DFT results

With DFT (r2SCAN), we obtain for an O atom (bonded to 1 In, 1 Ga and 1 Zn; to 2 In, 1 Ga and 1 Zn without the defect; 3.42 Å from the defect) at an O vacancy holding one H (charge -1; as H on metal; the missing O was bonded to 1 In, 1 Ga and 1 Zn; nearest metals In at 2.2 Å, In at 2.6 Å, Ga at 3.3 Å, Zn at 3.6 Å and Ga at 3.8 Å) in amorphous 2:1:1 indium-gallium-zinc oxide (remark: not checked against measurements; a learned potential made the glass; it may ionize in a larger cell; metals trap two of the electrons, and in HSE06 such forms are almost never as stable as charge +1; includes a lasting rearrangement of the glass; without the cell's charged background, about 0.2 eV higher per unit of positive charge; with the core hole its sign may differ) an initial-state O 1s binding-energy shift (relative to its element's mean in the defect-free film) of -0.77 eV and an initial-state O 1s binding-energy shift (relative to the same atom without the defect) of -0.54 eV. With DFT (r2SCAN), we obtain for an O atom (of a hydroxyl; neighbours Zn at 2.04 Å (which has 4 O), Zn at 2.09 Å (5 O), In at 2.15 Å (6 O); H at 0.987 Å; 0.99 Å from the defect) at interstitial H (charge +1; as a hydroxyl; nearest metals Zn at 2.4 Å, Zn at 2.5 Å, Zn at 2.6 Å, In at 2.7 Å and Zn at 2.9 Å) in amorphous InGaZnO₄ (remark: not checked against measurements; a learned potential made the glass; includes a lasting rearrangement of the glass; without the cell's charged background, about 0.2 eV higher per unit of positive charge; with the core hole its sign may differ) an initial-state O 1s binding-energy shift (relative to its element's mean in the defect-free film) of 0.96 eV and an initial-state O 1s binding-energy shift (relative to the same atom without the defect) of 1.03 eV. Calculations on an O atom (bonded to 3 In and 1 Zn; 2.65 Å from the defect) at an O vacancy holding one H (charge -1; as H on metal; the missing O was bonded to 2 In and 2 Zn; nearest metals Zn at 1.9 Å, Zn at 2.0 Å, In at 2.2 Å, In at 2.4 Å and Zn at 3.3 Å) in indium zinc oxide (amorphous, 1 In per 2 Zn) with DFT (r2SCAN) (remark: not checked against measurements; a learned potential made the glass; it may ionize in a larger cell; metals trap two of the electrons, and in HSE06 such forms are almost never as stable as charge +1; without the cell's charged background, about 0.2 eV higher per unit of positive charge; with the core hole its sign may differ) yield an initial-state O 1s binding-energy shift (relative to its element's mean in the defect-free film) of -0.04 eV and an initial-state O 1s binding-energy shift (relative to the same atom without the defect) of 0.04 eV. With DFT (r2SCAN), we obtain for an O atom (bonded to 3 In and 1 Zn; 3.70 Å from the defect) at interstitial H (charge -1; as a hydroxyl; nearest metals In at 2.5 Å, In at 2.6 Å, Zn at 2.6 Å, Zn at 2.7 Å and In at 2.9 Å) in amorphous 5:1:6 indium-gallium-zinc oxide (remark: not checked against measurements; a learned potential made the glass; it may ionize in a larger cell; metals trap two of the electrons, and in HSE06 such forms are almost never as stable as charge +1; includes a lasting rearrangement of the glass; without the cell's charged background, about 0.2 eV higher per unit of positive charge; with the core hole its sign may differ) an initial-state O 1s binding-energy shift (relative to its element's mean in the defect-free film) of -0.19 eV and an initial-state O 1s binding-energy shift (relative to the same atom without the defect) of -0.20 eV. With DFT (r2SCAN), we obtain for an O atom (bonded to 1 In, 1 Ga and 1 Zn; 2.89 Å from the defect) at an O vacancy holding one H (charge +1; as H on metal; the missing O was bonded to 4 In; nearest metals In at 2.0 Å, In at 2.3 Å, In at 2.4 Å, In at 2.4 Å and In at 3.4 Å) in amorphous 3:1:2 indium-gallium-zinc oxide (remark: not checked against measurements; a learned potential made the glass; the structure isn't a minimum in HSE06; includes a lasting rearrangement of the glass; without the cell's charged background, about 0.2 eV higher per unit of positive charge; with the core hole its sign may differ) an initial-state O 1s binding-energy shift (relative to its element's mean in the defect-free film) of 0.07 eV and an initial-state O 1s binding-energy shift (relative to the same atom without the defect) of 0.22 eV. With DFT (r2SCAN), we obtain for an O atom (bonded to 1 In, 1 Ga and 2 Zn; 3.41 Å from the defect) at an O vacancy holding one H (charge +1; as H on metal; the missing O was bonded to 1 In, 1 Ga and 1 Zn; nearest metals In at 1.8 Å, Zn at 2.5 Å, Ga at 2.6 Å, In at 3.2 Å and Zn at 3.4 Å) in amorphous 1:1:4 indium-gallium-zinc oxide (remark: not checked against measurements; a learned potential made the glass; without the cell's charged background, about 0.2 eV higher per unit of positive charge; with the core hole its sign may differ) an initial-state O 1s binding-energy shift (relative to its element's mean in the defect-free film) of 0.24 eV and an initial-state O 1s binding-energy shift (relative to the same atom without the defect) of 0.16 eV. With DFT (r2SCAN), we obtain for an O atom (bonded to 3 Ga; 2.65 Å from the defect) at interstitial H (charge -1; as H on metal; nearest metals Ga at 1.5 Å, Ga at 2.2 Å, Ga at 2.8 Å, Ga at 3.1 Å and Ga at 3.7 Å) in indium gallium oxide (amorphous, 1 In per 2 Ga) (remark: not checked against measurements; a learned potential made the glass; usually not the lowest form at this charge; includes a lasting rearrangement of the glass; without the cell's charged background, about 0.2 eV higher per unit of positive charge; with the core hole its sign may differ) an initial-state O 1s binding-energy shift (relative to its element's mean in the defect-free film) of -0.24 eV and an initial-state O 1s binding-energy shift (relative to the same atom without the defect) of 0.00 eV. With DFT (r2SCAN), we obtain for an O atom (bonded to 3 Ga; 2.69 Å from the defect) at an O vacancy holding one H (charge +1; as H on metal; the missing O was bonded to 1 In and 3 Ga; nearest metals Ga at 1.6 Å, Ga at 2.3 Å, In at 2.4 Å, Ga at 2.5 Å and Ga at 3.1 Å) in amorphous In-Ga-Zn oxide (In:Ga:Zn = 1:3:2) (remark: not checked against measurements; a learned potential made the glass; without the cell's charged background, about 0.2 eV higher per unit of positive charge; with the core hole its sign may differ) an initial-state O 1s binding-energy shift (relative to its element's mean in the defect-free film) of 1.00 eV and an initial-state O 1s binding-energy shift (relative to the same atom without the defect) of 0.20 eV. Calculations on an O atom (bonded to 3 In; 3.87 Å from the defect) at an O vacancy holding two H (charge 0; as two H on metals; the missing O was bonded to 3 In and 1 Zn; nearest metals In at 2.0 Å, In at 2.5 Å, Zn at 2.5 Å, In at 2.7 Å and In at 2.8 Å) in amorphous 5:1:3 indium-gallium-zinc oxide with DFT (r2SCAN) (remark: not checked against measurements; a learned potential made the glass; includes a lasting rearrangement of the glass; with the core hole its sign may differ) yield an initial-state O 1s binding-energy shift (relative to its element's mean in the defect-free film) of -0.50 eV and an initial-state O 1s binding-energy shift (relative to the same atom without the defect) of 0.05 eV. With DFT (r2SCAN), we obtain for an O atom (bonded to 2 In and 1 Zn; 2.97 Å from the defect) at interstitial H (charge -1; as H on metal; nearest metals In at 1.9 Å, In at 2.1 Å, In at 3.6 Å, In at 3.7 Å and In at 3.8 Å) in indium zinc oxide (amorphous, 2 In per 1 Zn) (remark: not checked against measurements; a learned potential made the glass; usually not the lowest form at this charge; without the cell's charged background, about 0.2 eV higher per unit of positive charge; with the core hole its sign may differ) an initial-state O 1s binding-energy shift (relative to its element's mean in the defect-free film) of -0.02 eV and an initial-state O 1s binding-energy shift (relative to the same atom without the defect) of -0.13 eV. Calculations on an O atom (bonded to 1 In, 1 Ga and 1 Zn; 2.75 Å from the defect) at interstitial H (charge +1; as a hydroxyl; nearest metals Zn at 2.4 Å, Ga at 2.4 Å, In at 2.4 Å, Ga at 2.8 Å and In at 2.8 Å) in amorphous 1:2:1 indium-gallium-zinc oxide with DFT (r2SCAN) (remark: not checked against measurements; a learned potential made the glass; without the cell's charged background, about 0.2 eV higher per unit of positive charge; with the core hole its sign may differ) yield an initial-state O 1s binding-energy shift (relative to its element's mean in the defect-free film) of -0.33 eV and an initial-state O 1s binding-energy shift (relative to the same atom without the defect) of 0.05 eV.